First-principles data

formula; symmetry; system; measured; method; remark; work function Φ [eV]
GaZnIrTi(110) surface; F-43m, No. 216; film thickness 6.5 Å; -; MS-PBEl; -; 4.29
Ag2AuS2(101) surface; I4/mmm, No. 139; film thickness 7.2 Å; -; SCAN+rVV10; -; 5.70
Mn(0001) surface; P63/mmc, No. 194; film thickness 9.9 Å; Mn (I-43m): work function 3.8 eV (photoelectric); HSE06; -; 5.33
ScAuAgGa; F-43m; (110) surface, 4.6 Å film; -; PBEsol; -; 4.13
Cu2Sb3; R-3c; (10-11) surface, 8.4 Å film; -; PBEsol; -; 4.53
ZrWMoS6; -; neutral S vacancy (next to 1 Mo and 2 Zr) in a sheet, 27-atom cell; -; r2SCAN+SOC; -; 5.73
Ta4SiSe8; F-43m; (001) surface, 10.3 Å film; -; PBEsol; -; 4.27
CoPS(100) surface; Pmn21, No. 31; film thickness 13.4 Å; -; r2SCAN+rVV10; -; 5.10
Ti2Si(11-20) surface; P63/mmc, No. 194; film thickness 8.8 Å; -; r2SCAN; -; 4.31
Nb(001) surface; Cccm, No. 66; film thickness 7.2 Å; Nb (bcc, Im-3m): work function 4.02 eV (single crystal, (001) face); HSE12s+SOC; -; 4.80
IrAsTe(110) surface; P21/c, No. 14; film thickness 13.1 Å; -; PBEsol; doubtful; 4.60
InAg5Au6(001) surface; Immm, No. 71; film thickness 6.1 Å; -; r2SCAN; -; 4.68
CuPt3(11-20) surface; R-3m, No. 166; film thickness 8.2 Å; -; AM05; -; 5.04
NiCoIn2Sb2(11-20) surface; R3m, No. 160; film thickness 6.5 Å; -; PBEsol; -; 4.50
Sn2AuPdLa(010) surface; P21/m, No. 11; film thickness 6.9 Å; -; r2SCAN; -; 4.07
WMo2Ge6; Immm; (010) surface, 16.4 Å film; -; LDA; -; 4.62
BiRuAs(010) surface; P21/c, No. 14; film thickness 6.4 Å; -; HSE06; -; 4.43
GaPtMg2Sr; -; (100) film, about 9 Å thick, with indium in place of the outermost gallium; -; r2SCAN; -; 3.42
Al3Cu2Ag3(11-20) surface; R3m, No. 160; film thickness 5.7 Å; -; LDA; -; 4.46
W2B3(100) surface; Imm2, No. 44; film thickness 6.1 Å; -; r2SCAN+SOC; -; 5.11
Y3Bi2S; P-3m1; (11-20) surface, 8.4 Å film; -; r2SCAN; doubtful; 3.56
Bi2Sb4SeTe8; -; neutral Te-on-Bi antisite (next to 2 Se and 4 Te) in a sheet, 30-atom cell; -; LDA; doubtful; 4.89
Ga2Ni2Sr; -; (101) film, thickness ≈ 12 Å, indices referred to the ordered cell, Al substituted for the outermost Ga; -; HISS+SOC; -; 4.10
Cu5Ni(11-20) surface; P-3m1, No. 164; film thickness 7.5 Å; -; PBEsol; -; 4.54